According to TASK, TaCoGe (F$\bar{4}$3m, cubic) has a theoretical TASK lowest direct band gap minus fundamental band gap of 0.66 eV. According to TASK, Ba$_4$Au$_2$WO$_6$ (P$\bar{3}$m1, trigonal) has a theoretical TASK lowest direct band gap minus fundamental band gap of 0.03 eV. According to TASK, chalcopyrite zinc germanium phosphide has a theoretical TASK lowest direct band gap minus fundamental band gap of 0.34 eV. At the TASK level, CaHfTeO$_6$ (Pna2$_1$, orthorhombic) shows a theoretical TASK lowest direct band gap minus fundamental band gap of 0.10 eV.